Calculated properties

According to r²SCAN, K2Pb3ThF12 (P-6, #174) has a modulus of elasticity in shear of 22 GPa and an E-modulus of 58 GPa.

At the r²SCAN level, La2NiS (Cmcm, #63) shows a magnetization M of 0.00 μ_B/atom.

According to r2SCAN+rVV10, In3As2P (P3m1, #156) has an atomic volume of 27.2 A^3/atom.

According to r²SCAN, ordered Hg0.25Zn0.75Sb2 (P21, #4) has a modulus of elasticity in shear of 23 GPa and an E-modulus of 57 GPa.

According to r²SCAN, CaGaC3 (P63/mmc, #194) has an atomic volume of 13.9 A^3/atom.

At the r²SCAN level, Cr2N (dichromium nitride) (P21/c, #14) shows an E_form of -0.43 eV/atom. Experimentally, Cr2N (P-31m) has a formation enthalpy of -129 kJ/mol.

According to HSE06, AlNb2O6 (P42/mnm) has a theoretical smallest direct gap of 1.64 eV and a theoretical energy gap including spin-orbit interaction of 1.59 eV.

At the perturbation theory (r2SCAN) level, BiInSe3 (R3m) shows an optical dielectric constant (AMSET input) of 12.0.

According to B3LYP, GaAlN2 (P3m1) has an ε(0) of 8.9.

At the r2SCAN+rVV10 level, Hg2ZnCl4 (Pnma, #62) shows a theoretical smallest direct gap of 3.08 eV.

According to r2SCAN+rVV10, the Ag3Au3Ge10P12(21-31) surface (R3m, #160) (remark: may be polar) has a specific surface energy of 1.02 J/m².

According to MS2, Y3CuH4 (P4/mmm, #123) has an atomic volume of 14.0 A^3/atom.